DFT results

crystal & space group & system & theory & remark & energy of H2's fragments side by side in r2SCAN [eV] \\
\hline
LaNi2AsN & Cmcm & (112) surface & r2SCAN & on (112), nearest to Ni & -0.38 \\
Fe$_2$AlSi$_3$ (001) & P4/nmm & - & r2SCAN & on (001), nearest to Al and Si & -1.39 \\
Ca3Mg3AlSi2 & P-62m & (11-21) surface & r2SCAN & on the CaSi side of (11−21), nearest to Mg and Si & -1.26 \\
Os2AuAl3 & P4/mmm & (001) surface & r2SCAN & on the Al side of (001), nearest to Al and Os & -0.59 \\
Th$_5$Pb$_4$ (10$\bar{1}$0) & P6$_3$/mcm & - & r2SCAN & on (10−10), nearest to Th & -1.24 \\